DFT results

the cubic NiHfF6(100) surface in Fm-3m, no. 225 (top layer a half layer of F, then NiHfF4) was studied in r²SCAN+U, where its surface energy per unit area equals 0.4 J/m^2. Within r2SCAN meta-GGA, the monoclinic Cu2IrO5(100) surface in C2/c, no. 15 (top layer O, then Cu) is found to have a surface energy per unit area of 0.8 J/m^2. Within r2SCAN meta-GGA, the monoclinic Sr2Bi2O2Se3(010) surface in C2/m, no. 12 (top layer Se (out of Sr2Bi2O2Se3), then Sr2Bi2O2Se2 (out of Sr2Bi2O2Se3) and Sr2Bi2O2Se3) is found to have a surface energy per unit area of 0.6 J/m^2. the triclinic C14H18O12S2Zn(10-1) surface in P-1, no. 2 (top layer O (out of CH2O2S), then H2O (out of H4O), 2 H (out of H4O), CH2OS (out of CH2O2S) and C) was studied in r²SCAN+rVV10, where its surface energy per unit area equals 0.3 J/m^2.